When Ga₃Al₅N₈ (P3m1) (P3m1 order with 25% unlike pairs) is calculated with HSE06@PBE, the calculated electronic band gap is 4.24 eV.
When ZrTiS2Se2 (P3m1) (-2% biaxial strain in the (0001) plane) is calculated with HSE (remark: doubtful: the gap is so narrow that the bands may be crossed or inverted), the calculated electronic band gap is 0.13 eV.
We ran HSE on GeSi₂O₆ (C2) and found that its calculated electronic band gap is 6.50 eV.
When rock-salt magnesium sulphide (Fm3̄m) (+0.75% biaxial strain in the (111) plane) is calculated with GW (G0W0 from PBE), the calculated electronic band gap is 4.18 eV.